Q: What does r²SCAN+rVV10 give for the reaction Se-Se + HF → Se-F + H-Se of one molecule with one Se-Se bond in GeSe2 in the amorphous state (at one 2.36 Å bond picked as typical, with the attacked Se bonded to 1 Se and 1 Ge, and the leaving Se to 1 Ge and 1 Se at an angle of 98° to the bond, in the product) (remark: a learned potential made the glass; the attacked bond doesn't fully break)?
A: The separation between the attacked Se and the departing Se is 2.66 Å, the distance between the attacked Se and the F of the molecule is 1.91 Å, the distance of the transferred hydrogen atom from the molecule's fluorine atom is 4.88 Å and the d(Se_leaving–H_transferred) is 1.49 Å.